First-principles data

* anatase-type zirconium(IV) oxide(100) (space group I4_1/amd), 4.0 Å film: AM05 (remark: doubtful: it includes the strain energy of another functional's geometry) specific surface energy 0.8 J/m^2 [observed: ZrO2 (monoclinic, P21/c): mean surface energy = 1.9 J/m² (surface enthalpy, derived from experimental data)]
* InGaO3 II(10-10), 11.5 Å film: MACE-MPA-0+D3(BJ) (machine-learned potential) specific surface energy 1.2 J/m^2
* wurtzite GaP (space group P63mc), (11-20) surface, 3.8 Å film: SevenNet-0 (machine-learned potential) specific surface energy 0.5 J/m^2 [observed: GaP (zinc-blende, F-43m): surface energy = 1.9 J/m² ((110) face)]
* Pd2AuSn2(11-20) (space group P3m1), 4.4 Å film: DFT-PBEsol specific surface energy 0.9 J/m^2
* scandium orthoaluminate (ScAlO3) (space group R3c), (11-20) facet, 7.5 Å film: MACE-MPA-0 (machine-learned potential) specific surface energy 1.4 J/m^2
* CdSnPAs (space group R3m), (11-20) surface, 6.4 Å film: DFT-PBEsol specific surface energy 0.5 J/m^2
* molybdenum (Mo), (110) facet, 15.4 Å film: optB88-vdW (remark: doubtful: it includes the strain energy of another functional's geometry) specific surface energy 3.1 J/m^2 [observed: Mo (Im-3m): mean surface energy = 1.96 J/m² (solid-vapor, at the melting point)]
* ordered Ga0.5Al0.5P(100) (space group Pmn2_1), 7.7 Å film: DFT (LDA) specific surface energy 0.9 J/m^2
* KI (space group Pm-3m), (110) surface, 15.4 Å film: PET-MAD-S 1.6+D3(BJ) (machine-learned potential) specific surface energy 0.2 J/m^2 [observed: KI (Fm-3m): surface energy = 0.139 J/m² ((001) face, extrapolated to 0 K, cleavage or contact angle)]
* Hg3SeTe2(11-20) (space group P3m1), 9.0 Å film: DFT-PBEsol specific surface energy 0.2 J/m^2
* Li2AgSn (space group Fm-3m), (110) surface, 8.9 Å film: revPBE (remark: doubtful: it includes the strain energy of another functional's geometry) specific surface energy 0.3 J/m^2
* CoNiAl2(001) (space group P2_1), 9.1 Å film: DFT-r2SCAN (remark: doubtful: it includes the strain energy of another functional's geometry) specific surface energy 2.7 J/m^2
* Ni2Cu3Al5 (space group Cm), (010) surface, 6.0 Å film: DFT-PBEsol specific surface energy 1.7 J/m^2
* B1 scandium(III) nitride(110), 6.4 Å film: DFT-PBEsol (remark: doubtful: it includes the strain energy of another functional's geometry) specific surface energy 2.7 J/m^2
* InGaAsSb(11-20) (space group P3m1), 4.3 Å film: PET-OMat-S (machine-learned potential) specific surface energy 0.2 J/m^2
* PtNiGe(100) (space group I-4m2), 5.8 Å film: DFT-PBEsol (remark: doubtful: it includes the strain energy of another functional's geometry) specific surface energy 1.6 J/m^2
* KLiZnS2(100) (space group I-4m2), 3.9 Å film: DFT-PBEsol specific surface energy 0.4 J/m^2
* palladium ditelluride (PdTe2) (space group Pa-3), (111) facet, 11.4 Å film: MACE-MPA-0 (machine-learned potential) specific surface energy 0.4 J/m^2
* InGaPAs(11-20) (space group R3m), 8.3 Å film: MACE-MPA-0 (machine-learned potential) specific surface energy 0.5 J/m^2
* CdZn2S2Se(100) (space group Imm2), 6.0 Å film: PBE+D4 (remark: doubtful: it includes the strain energy of another functional's geometry) specific surface energy 0.6 J/m^2
* Nb2Se3 (space group P21/m), (010) surface, 3.4 Å film: PET-MAD-S 1.6 (machine-learned potential) specific surface energy 0.6 J/m^2
* LaZnSbO(100) (space group P4/nmm), 4.2 Å film: PET-OMat-S+D3(BJ) (machine-learned potential) specific surface energy 0.8 J/m^2
* Pd2Au3(100) (space group C2/m), 12.1 Å film: LDA (VWN) (remark: doubtful: it includes the strain energy of another functional's geometry) specific surface energy 1.8 J/m^2
* AgCuIn4(100) (space group I422), 6.9 Å film: PBE+D3(BJ) (remark: doubtful: it includes the strain energy of another functional's geometry) specific surface energy 0.8 J/m^2